Calculated properties

Compound  Space group  Functional  ΔE_f [eV per atom]  expt.
cadmoindite (CdIn2S4)  -  r²SCAN  -0.81  -
ZrWO4  Imm2  r²SCAN  -2.79  -
Ba3ScInN4  C2/c  r²SCAN  -0.84  -
Sb2SiS5  C2/c  r2SCAN+rVV10  -0.42  -
La4As3  I-43d  r2SCAN+rVV10  -1.55  -
Mn2Au3Si  P21/m  r²SCAN  -0.23  -
Ti3AlP4  P2/m  r2SCAN+rVV10  -0.96  -
MnCo2Ir  P4mm  r²SCAN  -0.15  -
Ca3LaFe4Sn12  Pm-3n  r²SCAN  -0.21  -
CoScVS4  Cm  r2SCAN+rVV10  -1.29  -
Ba2WPN5  P21/m  r²SCAN  -1.00  -
VO2  I-4  r2SCAN+U  -2.34  V2O4 (P21/c): formation enthalpy = -342 kcal/mol (298 K)
Sc2NiCu  Amm2  r²SCAN  -0.34  -
LiGdHfO4  P4122  r²SCAN  -3.29  -
SrMo8O24  Pm-3  r²SCAN  -2.14  -
Ga3O4  C2/m  r²SCAN  -1.96  -